{"compound": "Be5CN2", "space_group": "I-4m2", "method": "PBE", "formation energy [eV/atom]": -0.64}